Computed values

HISS+SOC predicts that TaP [#109] (under uniaxial strain of -0.8% in the [110] direction) has an energy difference ΔE with respect to the unstrained lattice of 1.448 meV/atom and a uniaxial tensile stress (negative in compression) of -3.773 GPa.

DFT (PBEsol) predicts that Hf2S2TeSe [#44] (same cell size and shape as Re2S2TeSe) has a DOS near EF (about ±0.4 eV) of 0.264 states/eV per atom.